DFT results

| crystal | symmetry | method | minimum interatomic distance [angstrom] |
|---|---|---|---|
| Se4 Sn3 | C2/m | DFT-r2SCAN | 2.773 |